crystal	symmetry	system	method	remark	result
Ti4Cr3N7	I4mm	Pb substituting for Ti (site 2 of 4), 25% Pb	BEEF-vdW	not the ground state	density of states within about 0.4 eV of the Fermi level 0.452 states/eV per atom; spin polarisation near the Fermi level 32.05 %; net spin moment of the cell 7.365 μB; largest spin moment on one atom 2.467 μB
ordered Hf0.5Zr0.5GeAs	P4mm, no. 99	point defect Sb_{As} (5-fold site), 1 of 8 replaced	r²SCAN+rVV10+SOC	-	density of states within about 0.4 eV of the Fermi level 0.312 states/eV per atom